DFT results

## a-In–Ga–Zn–O with cation ratio In:Ga:Zn = 1:2:1, In atom (neighbours O at 2.04, 2.12, 2.15, 2.16, 2.21 and 2.61 Å; nearest metal Ga at 3.03 Å; 4.93 Å from the defect) at an O vacancy holding one H (charge 0; as H on metal; the missing O was bonded to 2 Ga and 1 Zn; nearest metals Zn at 1.7 Å, Ga at 1.9 Å, Ga at 1.9 Å, Ga at 3.1 Å and Zn at 3.3 Å)
r²SCAN results
remark: not checked against measurements; a learned potential made the glass; it may ionize in a larger cell; this method's Ga and In couplings were 30 to 70% too small in two measured radicals; the isotropic part lacks core polarization; this form is never the stable one in HSE06
isotropic ¹¹⁵In hyperfine coupling: 251 MHz
principal ¹¹⁵In hyperfine value (smallest in size): 247 MHz
principal ¹¹⁵In hyperfine value (middle in size): 247 MHz
principal ¹¹⁵In hyperfine value (largest in size): 259 MHz

## non-crystalline InGaZnO₄ formed by cooling at 3 kelvin per picosecond, In atom (neighbours O at 2.06, 2.08, 2.12, 2.16 and 2.24 Å; nearest metal Ga at 3.13 Å; 4.81 Å from the defect) at an O vacancy holding one H (charge 0; as H on metal; the missing O was bonded to 1 In, 1 Ga and 2 Zn; nearest metals Ga at 2.0 Å, In at 2.1 Å, Zn at 2.1 Å, Ga at 2.9 Å and Zn at 3.3 Å)
r²SCAN results
remark: not checked against measurements; a learned potential made the glass; this method's Ga and In couplings were 30 to 70% too small in two measured radicals; the isotropic part lacks core polarization; this form is never the stable one in HSE06
isotropic ¹¹⁵In hyperfine coupling: 36.2 MHz
principal ¹¹⁵In hyperfine value (smallest in size): 34.4 MHz
principal ¹¹⁵In hyperfine value (middle in size): 34.6 MHz
principal ¹¹⁵In hyperfine value (largest in size): 39.5 MHz